Simulation summary

1. diffusion of aluminum in bulk iridium: r2SCAN meta-GGA (remark: this method missed its lab check) activation enthalpy of diffusion, including any defect formation enthalpy 4.11 eV
2. Bi diffusion along the Σ5(310)[001] STGB in fcc Cu: RPBE (remark: the same calculation in r2SCAN missed its lab check) activation energy for diffusion along [001] (including any defect formation energy) 1.64 eV, activation energy for diffusion along [1-30] (including any defect formation energy) 1.80 eV, change in diffusion activation energy from bulk to boundary (direction of lowest activation energy) 0.38 eV, Ea,gb(min) − Ea,bulk + ΔE_seg -1.08 eV
3. Al diffusion in bulk hcp Ru: r2SCAN meta-GGA (remark: this method missed its lab check) activation enthalpy of diffusion, including any defect formation enthalpy 4.75 eV
4. Si diffusion along the Σ19 (116)[1-10] symmetric tilt grain boundary in bcc Mo: DFT (PBEsol) (remark: the same calculation in r2SCAN missed its lab check) activation energy for diffusion along [1-10] (including any defect formation energy) 1.51 eV
5. Cu transport along the Σ9 (221) symmetric [1-10]-tilt grain boundary in face-centered cubic Rh: r2SCAN meta-GGA (remark: this method missed its lab check) activation energy for diffusion along [1-10] (including any defect formation energy) 1.87 eV, activation energy for diffusion along [11-4] (including any defect formation energy) 2.17 eV, change in diffusion activation energy from bulk to boundary (direction of lowest activation energy) -1.57 eV, Ea,gb(min) − Ea,bulk + ΔE_seg -1.70 eV